DFT results

ScSb3Se6 (Cm), neutral Se-on-Sb antisite (site 3 of 3), 30-atom cell
functional: HSE06+D3(BJ)
remark: doubtful: a missing or small moment may come from starting with too little spin, or none
calculated gap between filled and empty levels: 0.000 eV

ScRhZn4 (F-43m, no. 216), neutral rhodium vacancy (VRh), supercell size: 24 atoms
functional: DD-r2SCANH
calculated gap between filled and empty levels: 0.000 eV

Ba2CoReO6 (Fm-3m), Ta substituting for Re, 1 in 4
functional: r²SCAN
remark: not the ground state
calculated gap between filled and empty levels: 0.000 eV

ordered In0.5Ga0.5Se (Pmm2, no. 25), cadmium incorporated on the gallium sublattice (CdGa) (site 2 of 2), 1 out of 8
functional: rVV10
calculated gap between filled and empty levels: 0.000 eV

ordered Ga0.875Al0.125As (R3, no. 146), silicon incorporated on the gallium sublattice (SiGa) (site 3 of 3), 1 out of 14
functional: HSE
remark: doubtful: a hybrid seldom loses a moment, so this one has probably kept a false state from its start
calculated gap between filled and empty levels: 0.000 eV
net spin moment of the cell: 0.000 μB
largest spin moment on one atom: 0.000 μB

MgGeAs2 (I-42d), Pt substituting for Ge, 1 in 8
functional: GGA-PBEsol
calculated gap between filled and empty levels: 0.000 eV

Te2Br (Pnma, no. 62)
functional: DFT-LDA
calculated gap between filled and empty levels: 0.000 eV

FeCl4 (Cmmm, no. 65), neutral chlorine vacancy (VCl) (2-fold site), supercell size: 40 atoms
functional: HSE
calculated gap between filled and empty levels: 0.131 eV
net spin moment of the cell: 1 μB
largest spin moment on one atom: 3.966 μB

Hg2AsCl2 (C2/m, no. 12), neutral chlorine vacancy (VCl) (site 2 of 3), supercell size: 40 atoms
functional: r2SCAN+D3(BJ)-ATM
calculated gap between filled and empty levels: 0.000 eV

In3N2P (P1, no. 1)
functional: HSE
calculated gap between filled and empty levels: 0.039 eV

In7GaTe3Se5 (P3m1, no. 156), neutral indium vacancy (VIn) (site 2 of 7), supercell size: 48 atoms
functional: DFT-LDA
calculated gap between filled and empty levels: 0.000 eV

Sr3Al2MoO9 (P-3m1, no. 164)
functional: M06
calculated gap between filled and empty levels: 3.460 eV

AlB6N4P3 (R3m, no. 160)
functional: vdW-DF-C09
calculated gap between filled and empty levels: 0.000 eV

hexagonal WSi2 (P6222, no. 180), phosphorus incorporated on the silicon sublattice (PSi), 1 out of 18
functional: N12
calculated gap between filled and empty levels: 0.000 eV

SnGeSi2O8 (P-4, no. 81), hydrogen incorporated on the oxygen sublattice (HO) (next to 1 Si), 1 out of 16
functional: DSH
calculated gap between filled and empty levels: 4.091 eV
net spin moment of the cell: 1 μB
largest spin moment on one atom: 0.148 μB

Hg5Zn2Se7 (P1, no. 1)
functional: mBEEF
calculated gap between filled and empty levels: 0.000 eV

lithium niobite (LiNbO2), calcium incorporated on the niobium sublattice (CaNb), 1 out of 8
functional: B3PW91
remark: doubtful: the moment doesn't fit the electron count, so bands are partly filled on this k-mesh
calculated gap between filled and empty levels: 0.000 eV
net spin moment of the cell: 2.5 μB
largest spin moment on one atom: 0.510 μB

Sn3Ge5Si4 (Cm), C substituting for Ge (site 5 of 5), 1 in 15
functional: GGA-PBEsol
calculated gap between filled and empty levels: 0.000 eV

In5GaP4Sb2 (C222, no. 21), neutral indium-on-phosphorus antisite (InP), supercell size: 24 atoms
functional: GGA-PBEsol
remark: doubtful: it relaxed to a cell whose proportions differ from the given one's by over 8%
calculated gap between filled and empty levels: 0.000 eV

CdZn4Se2Te3 (Cm), P substituting for Te (next to 3 Cd and 1 Zn), 1 in 9
functional: HSE
calculated gap between filled and empty levels: 0.000 eV

Cd2Zn2S3Te (P3m1, no. 156)
functional: HSE
calculated gap between filled and empty levels: 0.439 eV

InSbTe2 (R-3m, no. 166)
functional: vdW-DF2
calculated gap between filled and empty levels: 0.048 eV

PbSnSe2 (P4/nmm, no. 129)
functional: SG4
remark: doubtful: the k-points may have missed a band edge, or a crossing of bands
calculated gap between filled and empty levels: 0.080 eV

BaFeS2O8 (P-3, no. 147)
functional: HSE
calculated gap between filled and empty levels: 3.895 eV
largest spin moment on one atom: 3.647 μB